DFT results

Task: estimate the DFT-r2SCAN result for Li2SrSiO4 in P3_121, trigonal.
Answer: max. polar LO freq. 977 1/cm

Task: estimate the r2SCAN and HSE06 result for La2ZnRuO6 in R-3, rhombohedral.
Answer: max. polar LO freq. 685 1/cm